First-principles data

Crystal & Case & Functional & Remark & Quadrupolar coupling C_Q(²H) [MHz] & Asymmetry parameter of the nuclear quadrupole interaction \\
\hline
gallium zinc oxide (amorphous, 2 Ga per 1 Zn) & H atom (neighbours Ga at 1.52 Å (which has 3 O); nearest O at 2.54 and 2.80 Å) at an O vacancy holding one H (charge -1; as H on metal; the missing O was bonded to 3 Ga; nearest metals Ga at 1.6 Å, Ga at 1.7 Å, Ga at 2.2 Å, Zn at 3.3 Å and Ga at 3.5 Å) & LAK on r2SCAN geometries & such values missed their lab check, which had only other elements; a learned potential made the glass; metals trap two of the electrons & 0.089 & 0.02 \\
amorphous In-Ga oxide (In:Ga = 1:5) & H atom (of a hydroxyl; nearest O at 0.986 and 1.80 Å; its O has Ga at 1.91 Å (which has 5 O), Ga at 1.96 Å (5 O)) at interstitial H (charge -1; as a hydroxyl; nearest metals Ga at 2.4 Å, Ga at 2.5 Å, Ga at 2.5 Å, Ga at 2.7 Å and Ga at 2.8 Å) & LAK on r2SCAN geometries & such values missed their lab check, which had only other elements; a learned potential made the glass; metals trap two of the electrons, and in HSE06 such forms are almost never as stable as charge +1 & 0.222 & 0.07 \\
amorphous multicomponent oxide with In, Ga and Zn cations in a mole ratio of 10:1:1 & H atom (of a hydroxyl; nearest O at 0.989 and 1.79 Å; its O has In at 2.14 Å (which has 6 O), In at 2.25 Å (6 O), In at 2.30 Å (6 O)) at interstitial H (charge +1; as a hydroxyl; nearest metals In at 2.4 Å, In at 2.6 Å, In at 2.7 Å, In at 2.8 Å and In at 3.1 Å) & HSE06 on r2SCAN geometries & such values missed their lab check, which had only other elements; a learned potential made the glass & 0.227 & 0.06 \\
indium gallium oxide (amorphous, 1 In per 1 Ga) & H atom (neighbours In at 1.85 Å (which has 4 O), Ga at 2.07 Å (4 O); nearest O at 2.63 and 2.65 Å) at an O vacancy holding one H (charge +1; as H on metal; the missing O was bonded to 2 In and 2 Ga; nearest metals Ga at 2.1 Å, In at 2.2 Å, Ga at 2.4 Å, In at 2.9 Å and In at 3.4 Å) & DFT (r2SCAN) & such values missed their lab check, which had only other elements; a learned potential made the glass; the structure isn't a minimum in HSE06 & 0.044 & 0.26 \\
indium zinc oxide (amorphous, 2 In per 1 Zn) & H atom (of a hydroxyl; nearest O at 0.982 and 1.99 Å; its O has Zn at 2.09 Å (which has 3 O), In at 2.33 Å (6 O), In at 2.35 Å (6 O)) at interstitial H (charge -1; as a hydroxyl; nearest metals Zn at 2.4 Å, Zn at 2.6 Å, In at 2.7 Å, In at 2.8 Å and In at 2.8 Å) & LAK on r2SCAN geometries & such values missed their lab check, which had only other elements; a learned potential made the glass; it may ionize in a larger cell; metals trap two of the electrons, and in HSE06 such forms are almost never as stable as charge +1 & 0.243 & 0.03 \\
amorphous In-Ga-Zn oxide (In:Ga:Zn = 1:3:6) & H atom (neighbours Ga at 1.54 Å (which has 3 O), Zn at 2.20 Å (4 O); nearest O at 2.43 and 2.56 Å) at an O vacancy holding one H (charge -1; as H on metal; the missing O was bonded to 2 Ga and 1 Zn; nearest metals Ga at 1.7 Å, Zn at 1.9 Å, Ga at 2.5 Å, Zn at 3.2 Å and Ga at 3.3 Å) & DFT (r2SCAN) & such values missed their lab check, which had only other elements; a learned potential made the glass; it may ionize in a larger cell; metals trap two of the electrons, and in HSE06 such forms are almost never as stable as charge +1 & 0.081 & 0.08 \\
amorphous In-Ga-Zn oxide (In:Ga:Zn = 4:1:1) & H atom (neighbours Ga at 1.65 Å (which has 3 O), In at 2.09 Å (5 O); nearest O at 2.64 and 2.67 Å) at an O vacancy holding one H (charge +1; as H on metal; the missing O was bonded to 2 In, 1 Ga and 1 Zn; nearest metals Ga at 1.9 Å, In at 2.3 Å, Zn at 2.5 Å, In at 2.7 Å and In at 3.9 Å) & HSE06 on r2SCAN geometries & such values missed their lab check, which had only other elements; a learned potential made the glass & 0.070 & 0.17 \\
indium zinc oxide (amorphous, 1 In per 5 Zn) & H atom (neighbours Zn at 1.63 Å (which has 3 O), In at 1.88 Å (5 O), Zn at 2.19 Å (4 O); nearest O at 2.56 and 2.62 Å) at interstitial H (charge -1; as H on metal; nearest metals Zn at 1.6 Å, In at 1.9 Å, Zn at 2.2 Å, Zn at 3.1 Å and In at 3.2 Å) & DFT (r2SCAN) & such values missed their lab check, which had only other elements; a learned potential made the glass; usually not the lowest form at this charge; includes a lasting rearrangement of the glass & 0.077 & 0.30 \\
amorphous multicomponent oxide with In, Ga and Zn cations in a mole ratio of 3:1:1 & H atom (of a hydroxyl; nearest O at 0.972 and 2.32 Å; its O has In at 2.21 Å (which has 6 O), In at 2.23 Å (6 O), In at 2.29 Å (6 O)) at interstitial H (charge +1; as a hydroxyl; nearest metals In at 2.6 Å, In at 2.6 Å, In at 2.6 Å, Ga at 2.7 Å and In at 2.8 Å) & DFT (r2SCAN) & such values missed their lab check, which had only other elements; a learned potential made the glass; includes a lasting rearrangement of the glass & 0.281 & 0.04 \\
amorphous multicomponent oxide with In, Ga and Zn cations in a mole ratio of 2:1:3 & H atom (of a hydroxyl; nearest O at 1.010 and 1.61 Å; its O has Zn at 2.03 Å (which has 3 O), Zn at 2.10 Å (3 O), Zn at 2.10 Å (4 O)) at interstitial H (charge -1; as a hydroxyl; nearest metals Zn at 2.5 Å, Ga at 2.7 Å, Zn at 2.7 Å, In at 2.9 Å and In at 2.9 Å) & LAK on r2SCAN geometries & such values missed their lab check, which had only other elements; a learned potential made the glass; it may ionize in a larger cell; metals trap two of the electrons, and in HSE06 such forms are almost never as stable as charge +1; includes a lasting rearrangement of the glass & 0.171 & 0.03 \\
indium zinc oxide (amorphous, 1 In per 1 Zn) & H atom (neighbours Zn at 1.73 Å (which has 3 O), Zn at 1.77 Å (3 O); nearest O at 2.54 and 2.66 Å) at an O vacancy holding one H (charge -1; as H on metal; the missing O was bonded to 1 In and 2 Zn; nearest metals Zn at 1.7 Å, In at 1.9 Å, Zn at 2.0 Å, Zn at 3.1 Å and Zn at 3.4 Å) & HSE06 on r2SCAN geometries & such values missed their lab check, which had only other elements; a learned potential made the glass; it may ionize in a larger cell; metals trap two of the electrons, and in HSE06 such forms are almost never as stable as charge +1 & 0.048 & 0.41 \\
gallium zinc oxide (amorphous, 1 Ga per 2 Zn) & H atom (neighbours Zn at 1.68 Å (which has 3 O), Zn at 1.70 Å (3 O); nearest O at 2.45 and 2.54 Å) at interstitial H (charge -1; as H on metal; nearest metals Zn at 1.7 Å, Zn at 1.7 Å, Zn at 2.6 Å, Ga at 2.7 Å and Zn at 2.7 Å) & HSE06 on r2SCAN geometries & such values missed their lab check, which had only other elements; a learned potential made the glass; usually not the lowest form at this charge & -0.041 & 0.71 \\
amorphous multicomponent oxide with In, Ga and Zn cations in a mole ratio of 5:1:6 & H atom (neighbours Zn at 1.66 Å (which has 3 O), In at 1.86 Å (5 O), Zn at 2.08 Å (3 O); nearest O at 2.43 and 2.50 Å) at an O vacancy holding two H (charge 0; as two H on metals; the missing O was bonded to 4 Zn; nearest metals Zn at 1.9 Å, Zn at 1.9 Å, Zn at 1.9 Å, Zn at 2.2 Å and Ga at 3.5 Å) & LAK on r2SCAN geometries & such values missed their lab check, which had only other elements; a learned potential made the glass & 0.075 & 0.25 \\
amorphous In-Ga-Zn oxide (In:Ga:Zn = 2:1:1) & H atom (neighbours In at 1.74 Å (which has 4 O); nearest O at 2.55 and 2.84 Å) at an O vacancy with one H 2.1 Å away (charge -1; as H on metal; the missing O was bonded to 2 In and 1 Ga; the metals nearest to the vacant site are Ga at 1.5 Å, In at 1.7 Å, In at 2.3 Å, Ga at 3.8 Å and In at 3.9 Å) & LAK on r2SCAN geometries & such values missed their lab check, which had only other elements; a learned potential made the glass; metals trap two of the electrons, and in HSE06 such forms are almost never as stable as charge +1 & 0.059 & 0.10 \\
amorphous In-Ga-Zn oxide (In:Ga:Zn = 2:1:2) & H atom (neighbours In at 1.83 Å (which has 5 O), In at 2.22 Å (5 O); nearest O at 2.49 and 2.52 Å) at interstitial H (charge -1; as H on metal; nearest metals In at 1.8 Å, In at 2.2 Å, Ga at 2.7 Å, Zn at 2.8 Å and Ga at 2.9 Å) & LAK on r2SCAN geometries & such values missed their lab check, which had only other elements; a learned potential made the glass; usually not the lowest form at this charge & 0.044 & 0.29 \\
amorphous multicomponent oxide with In, Ga and Zn cations in a mole ratio of 1:1:2 & H atom (neighbours Ga at 1.65 Å (which has 3 O), Zn at 1.96 Å (3 O); nearest O at 2.80 and 2.90 Å) at an O vacancy holding two H (charge +2; as one H on metal and a hydroxyl; the missing O was bonded to 1 Ga and 2 Zn; nearest metals Ga at 1.9 Å, Zn at 2.0 Å, Zn at 2.5 Å, Ga at 3.3 Å and Zn at 3.4 Å) & LAK on r2SCAN geometries & such values missed their lab check, which had only other elements; a learned potential made the glass & 0.064 & 0.15 \\
amorphous In-Ga oxide (In:Ga = 3:1) & H atom (neighbours In at 1.85 Å (which has 4 O), In at 2.27 Å (5 O), In at 2.28 Å (5 O); nearest O at 2.65 and 2.78 Å) at an O vacancy holding one H (charge +1; as H on metal; the missing O was bonded to 4 In; nearest metals In at 1.9 Å, In at 2.3 Å, In at 2.6 Å, In at 2.8 Å and In at 3.3 Å) & HSE06 on r2SCAN geometries & such values missed their lab check, which had only other elements; a learned potential made the glass & 0.035 & 0.32 \\
amorphous multicomponent oxide with In, Ga and Zn cations in a mole ratio of 5:1:3 & H atom (neighbours Zn at 1.66 Å (which has 4 O), In at 2.07 Å (5 O); nearest O at 2.56 and 2.56 Å) at an O vacancy holding one H (charge -1; as H on metal; the missing O was bonded to 3 In and 1 Zn; nearest metals In at 1.6 Å, In at 2.0 Å, Zn at 2.1 Å, In at 2.7 Å and In at 3.4 Å) & HSE06 on r2SCAN geometries & such values missed their lab check, which had only other elements; a learned potential made the glass; it may ionize in a larger cell; metals trap two of the electrons, and in HSE06 such forms are almost never as stable as charge +1 & 0.060 & 0.13 \\
amorphous multicomponent oxide with In, Ga and Zn cations in a mole ratio of 1:4:1 & H atom (neighbours Ga at 1.58 Å (which has 3 O), Ga at 2.12 Å (4 O); nearest O at 2.67 and 2.78 Å) at interstitial H (charge -1; as H on metal; nearest metals Ga at 1.6 Å, Ga at 2.1 Å, In at 3.1 Å, Ga at 3.3 Å and Ga at 3.4 Å) & DFT (r2SCAN) & such values missed their lab check, which had only other elements; a learned potential made the glass; usually not the lowest form at this charge; includes a lasting rearrangement of the glass & 0.072 & 0.15 \\
indium gallium oxide (amorphous, 1 In per 2 Ga) & H atom (neighbours Ga at 1.55 Å (which has 3 O); nearest O at 2.48 and 2.65 Å) at an O vacancy holding two H (charge 0; as two H on metals; the missing O was bonded to 2 Ga; nearest metals Ga at 1.7 Å, Ga at 1.9 Å, Ga at 2.6 Å, In at 3.4 Å and In at 3.5 Å) & HSE06 on r2SCAN geometries & such values missed their lab check, which had only other elements; a learned potential made the glass; includes a lasting rearrangement of the glass & 0.083 & 0.10 \\
amorphous multicomponent oxide with In, Ga and Zn cations in a mole ratio of 3:1:2 & H atom (of a hydroxyl; nearest O at 0.965 and 2.83 Å; its O has Zn at 2.14 Å (which has 4 O), In at 2.22 Å (6 O), Zn at 2.23 Å (5 O)) at interstitial H (charge -1; as a hydroxyl; nearest metals Ga at 2.6 Å, In at 2.7 Å, In at 2.7 Å, Zn at 2.8 Å and Zn at 2.8 Å) & HSE06 on r2SCAN geometries & such values missed their lab check, which had only other elements; a learned potential made the glass; metals trap two of the electrons, and in HSE06 such forms are almost never as stable as charge +1; includes a lasting rearrangement of the glass & 0.302 & 0.02 \\
gallium zinc oxide (amorphous, 5 Ga per 1 Zn) & H atom (neighbours Ga at 1.60 Å (which has 3 O), Ga at 1.77 Å (4 O); nearest O at 2.39 and 2.66 Å) at an O vacancy holding one H (charge +1; as H on metal; the missing O was bonded to 3 Ga; nearest metals Ga at 1.9 Å, Ga at 2.0 Å, Ga at 2.3 Å, Ga at 3.4 Å and Ga at 3.4 Å) & DFT (r2SCAN) & such values missed their lab check, which had only other elements; a learned potential made the glass & 0.105 & 0.07 \\
amorphous multicomponent oxide with In, Ga and Zn cations in a mole ratio of 2:3:1 & H atom (neighbours In at 1.79 Å (which has 4 O), In at 2.06 Å (5 O); nearest O at 2.47 and 2.64 Å) at interstitial H (charge -1; as H on metal; nearest metals In at 1.8 Å, In at 2.1 Å, Ga at 2.7 Å, Ga at 2.8 Å and In at 3.2 Å) & HSE06 on r2SCAN geometries & such values missed their lab check, which had only other elements; a learned potential made the glass; the structure isn't a minimum in HSE06; usually not the lowest form at this charge; includes a lasting rearrangement of the glass & 0.057 & 0.34 \\
indium gallium oxide (amorphous, 2 In per 1 Ga) & H atom (of a hydroxyl; nearest O at 0.989 and 1.67 Å; its O has In at 2.13 Å (which has 6 O), In at 2.29 Å (6 O), In at 2.31 Å (5 O)) at interstitial H (charge +1; as a hydroxyl; nearest metals In at 2.3 Å, In at 2.6 Å, In at 2.7 Å, In at 2.7 Å and Ga at 3.0 Å) & DFT (r2SCAN) & such values missed their lab check, which had only other elements; a learned potential made the glass & 0.216 & 0.06 \\